Simulation summary

cyclo[CCH(O)CHCCHCH] adsorbed on W(110) by rev-vdW-DF2 -> nearest-neighbour O_ads–W_surf distance 2.09 Å, nearest-neighbour C_ads–W_surf distance 2.16 Å, adsorbate O–C bond length 1.51 Å, longest C-C bond length in the adsorbate 1.52 Å